Computed values

According to PET-OMat-S (machine-learned potential), Ca2IrAgC (P4/mmm, #123) has a lowest q = 0 optical phonon frequency ν_opt (minus sign if imaginary) of 22.41 cm-1. According to DFT-PBEsol, isoferroplatinum (FePt3) (+1.6% (001) biaxial strain) (remark: not the ground state) has a lowest q = 0 optical phonon frequency ν_opt (minus sign if imaginary) of 97.69 cm-1. At the DFT-PBEsol level, N2H8AtCl (F-43m, #216) (3 GPa) shows a lowest q = 0 optical phonon frequency ν_opt (minus sign if imaginary) of 94.93 cm-1, a ⟨ε∞⟩ of 3.641, a direction-averaged n(0) of 1.908 and an optical anisotropy Δn (ne − no) of 0.000. According to PET-MAD-S 1.6 (machine-learned potential), Ba6SeTe3S2 (C2, #5) has a lowest q = 0 optical phonon frequency ν_opt (minus sign if imaginary) of 48.77 cm-1. According to DFT (r2SCAN), L12 NbRu3 (uniaxial strain ε = +1% along [001]) has a lowest q = 0 optical phonon frequency ν_opt (minus sign if imaginary) of 132.1 cm-1. According to hybrid DFT (HSE06), Mn7Pd (Im-3m, #229) has a lowest q = 0 optical phonon frequency ν_opt (minus sign if imaginary) of -30.02 cm-1. At the DFT (r2SCAN) level, Ga2B2AsBi3 (C2) shows a lowest q = 0 optical phonon frequency ν_opt (minus sign if imaginary) of 55.81 cm-1. At the DFT-PBEsol level, In2Al2PAs3 (P3m1, #156) shows a lowest q = 0 optical phonon frequency ν_opt (minus sign if imaginary) of 39.90 cm-1. According to DFT (r2SCAN), Zr3Co4Ge4 (Immm, #71) (-2.4% (001) biaxial strain) has a lowest q = 0 optical phonon frequency ν_opt (minus sign if imaginary) of 107.6 cm-1. At the hybrid DFT (HSE06) level, Pb2Zn3Se3Te2 (R3m, #160) (lattice fixed to that of Cd2Zn3Se3Te2) shows a lowest q = 0 optical phonon frequency ν_opt (minus sign if imaginary) of -36.80 cm-1. According to AM05, CsO2F2 (C2/m) has a lowest q = 0 optical phonon frequency ν_opt (minus sign if imaginary) of -43.84 cm-1. According to PET-OMAD-S (machine-learned potential), ScAu2Ga (Fm-3m) has a lowest q = 0 optical phonon frequency ν_opt (minus sign if imaginary) of 71.06 cm-1.